Formula & Case & Functional & Remark & Marcus-theory energy barrier to electron capture, initial charge +1 [eV] \\
\hline
monoclinic hafnium oxide & Ta at the Hf position ($\mathrm{Ta_{Hf}}$), overall spin moment 0 μB when the defect charge is +1, 1 μB when it is 0 & HSE06 & such barriers missed their lab check, and real ones can be far lower & 0.02 \\